Computed values

| Crystal | Space group | measured | Method | Result |
|---|---|---|---|---|
| RaCdSbF | P4/nmm | - | r2SCAN | calculated largest eigenvalue gap in the neighborhood of the Fermi level 0.408 eV; calculated energy separation between the highest filled and lowest empty states 0.408 eV |
| rhombohedral BFO | - | ordered moment = 3.75 μB (R3c, for Fe) | RS-DDH | calculated largest eigenvalue gap in the neighborhood of the Fermi level 2.670 eV; calculated energy separation between the highest filled and lowest empty states 2.670 eV; largest local spin magnetic moment μ$_{spin}$ 3.955 μB |